First-principles data

[PBE] HfTiO4 (Pmn21), (100) surface, 3.9 Å film (remark: doubtful: it includes the strain energy of another functional's geometry): surface energy per unit area = 0.48 J m⁻²